First-principles data

| formula | case | functional | remark | chemical shift of the Hf 4f7/2 binding energy relative to hafnium bonded to 4 nitrogen atoms in gaseous tetrakis(ethylmethylamido)hafnium [eV] |
|---|---|---|---|---|
| hydroxylated monoclinic HfO2(001), with 7.6 bridging OH per nm² | Hf atom (in C3H8HfN; bonded to N, and to 4 O of the surface) of the adsorbed product of the step O-H* + (O)2Hf(NEtMe)2* → (O)3Hf(NEtMe)* + HNEtMe (earlier: Hf(NEtMe)4 binds at O-H and loses NEtMe as HNEtMe, then the grafted group loses NEtMe as HNEtMe to another O-H), coverage 0.95 per nm² | HSE06 ΔSCF on r2SCAN+rVV10 geometries | not checked against measurements; the product may have lower forms; less sure for a transition metal in a compound | 0.86 |